Simulation summary

formula, symmetry, system, functional, remark, result
"biaxially strained H-covered Si(001)-(2×1), ε = +1.5%", -, "neutral Ge atom on Si's site, periodic surface cell, 2.44 nm²", r2SCAN+rVV10, this method missed its lab check, "surface-layer segregation energy, referenced to the ninth layer, negative if favourable 0.10 eV; E(layer 2) − E(layer 9) -0.02 eV; E_seg(9→3), inter-row site, negative = favourable -0.04 eV; ΔE(9→3) under a dimer row, negative when favorable 0.03 eV; segregation energy from layer 9 to layer 4 (between dimer rows), negative if favorable -0.04 eV; energy of the atom in the fourth layer under a dimer row relative to the ninth layer 0.04 eV"
single-layer NbOCl2 with the NbOI2-type structure, -, "unpolarized state clamped to the polar lattice, +1% equibiaxial strain", DFT-r2SCAN, not checked against measurements, relative energy vs. the polar state 115.27 meV per 8-atom cell
isolated neutral Pd–Cs atom pair, -, "lowest-energy state found, μ > 0 for Cs(δ+) polarity", scalar-relativistic r2SCAN, -, dipole moment at R = 2.4 Å 6.61 D
epitaxial Al strained to the in-plane lattice of Rh(111), -, -, RPBE, the same calculation in r2SCAN+rVV10 missed its lab check on wetting, "formation energy per atom of monolayer 1 relative to the unstrained bulk metal (negative = wetting) -0.91 eV; energy change per atom on transferring metal from its unstrained bulk to monolayer 2 -0.16 eV; energy change per atom on transferring metal from its unstrained bulk to monolayer 3 0.12 eV; change in surface free energy from the first ML at 0 K, with the metal chemical potential set to the bulk metal -2.26 J m⁻²; cohesive energy per atom of the first monolayer on the substrate, including film–substrate bonding, vs. free atoms (positive = bound) 4.07 eV; energy of the substrate-capped first monolayer relative to the uncapped overlayer, per film atom -0.80 eV"
gas-phase dissociative ionization e⁻ + V(NMe2)3 → V(NMe2)2⁺ + NMe2 + 2 e⁻, -, -, ωB97M-V//ωB97X-D3(BJ), not checked against measurements, 0 K thermochemical threshold energy 9.13 eV
amorphous Ga-Zn oxide (Ga:Zn = 2:1), -, "Ga atom (bonded to 4 O; 3.07 Å from the defect) at an O vacancy holding two H (charge +2; as one H on metal and a hydroxyl; the missing O was bonded to 3 Ga; nearest metals Ga at 1.6 Å, Ga at 2.0 Å, Ga at 2.7 Å, Ga at 3.4 Å and Ga at 3.4 Å)", DFT-r2SCAN, "not checked against measurements; a learned potential made the glass; includes a lasting rearrangement of the glass; without the cell's charged background, about 0.2 eV higher per unit of positive charge; with the core hole its sign may differ", initial-state gallium 1s core-electron binding energy minus its mean value in the film without defects -0.12 eV; initial-state chemical shift of the Ga 1s XPS binding energy from the same atom's defect-free value -0.11 eV
conversion of Zn(OH)(OZn(OH)(H2O)2)(H2O)2 into ZnF(OH)(H2O)2 and Zn(OH)2(H2O)2 by reaction with HF in water, -, "un-ionized molecules at 1 M in pure water, without explicit solvation", LC-ωPBE-D3(BJ)/SMD//B3LYP-D4, checked against only a few measurements; the continuum hydrates HF too weakly, ΔrG(25 °C) 1.1 kJ/mol
a shorted capacitor of polar (Pca21) HfO2 (111) between Pt(111) electrodes, -, "6 cation planes thick, fcc Pt strained to fit the film, abrupt single-domain model, polarization counted from cubic fluorite", TASK on r2SCAN+rVV10 geometries, the same calculation in HSE06 missed its lab check; an electrode reconstructed, Schottky barrier for electrons ΦBn (P away from the contact) 3.28 eV; electron barrier height for polarization directed toward the interface 3.40 eV; EF − EV at the interface that the polarisation points away from 2.55 eV; hole Schottky barrier height with polarization pointing toward the interface 2.43 eV
gaseous TaF4(NCO)⁻, -, "doublet, anion of: tetrafluoro(isocyanato)tantalum", ωB97X-D3(BJ), -, highest Hirshfeld atomic spin density on any F atom 0.05; Hirshfeld spin population on the isocyanato ligand 0.10
gas-phase reaction SiMe3(NHiPr) → SiMe3 + NHiPr, -, -, a collision-limit estimate on CCSD(T)//PBE0-D3(BJ), not checked against measurements, upper-limit estimate of log10(k∞ / s⁻¹) at T = 200 °C -27.8; upper-limit estimate of log10(k∞ / s⁻¹) at T = 300 °C -19.5; upper-limit estimate of log10(k∞ / s⁻¹) at T = 400 °C -13.6
gaseous ZnH(SiMe3), -, name: hydrido(trimethylsilyl)zinc, ωB97X-D3(BJ), -, zero-point energy 3.213 eV
"cerium-doped HfO2, monoclinic P21/c polymorph, 9.38% cation-site doping", -, "σ = 0, single SQS configuration, Hf29Ce3O64", r2SCAN+rVV10, not checked against measurements, ε∞ (mean) 4.78
Ru(CH2CHCH2)(cod) adsorbed on Ru(0001), -, "cod: 1,5-cyclooctadiene", rev-vdW-DF2, this method missed its lab check, "formation energy relative to Ru(s), CH4(g) and H2(g) 9.12 eV"
BH3 on Ir(111), -, -, r2SCAN+rVV10//rev-vdW-DF2, the same calculation in rev-vdW-DF2 missed its lab check on binding energies, harmonic free energy of adsorption at 10 Pa and 200 °C -2.08 eV; harmonic free energy of adsorption at 10 Pa and 300 °C -1.83 eV; harmonic free energy of adsorption at 10 Pa and 400 °C -1.58 eV
atomic F adsorbed on Co(0001), -, -, optB88-vdW//rev-vdW-DF2, the same calculation in rev-vdW-DF2 missed its lab check on binding energies, harmonic free energy of adsorption at 10 Pa and 200 °C -3.37 eV; harmonic free energy of adsorption at 10 Pa and 300 °C -3.16 eV; harmonic free energy of adsorption at 10 Pa and 400 °C -2.96 eV
IGZO, P2/m, "Sn_In-Va_Ga, ordered cation arrangement, most stable geometry at each charge q", DD-r2SCAN, not checked against measurements, "lowest principal value of the force dipole tensor at defect charge q = -2, Fermi level at the top of the valence band (positive when it dilates the crystal) -2.3 eV; intermediate principal value of the force dipole tensor (elastic dipole, positive for dilation of the crystal) in the -2 charge state, EF at the valence band top 4.6 eV; highest elastic dipole principal value for the defect with charge -2, Fermi level at the top of the valence band (expansion positive) 9.6 eV"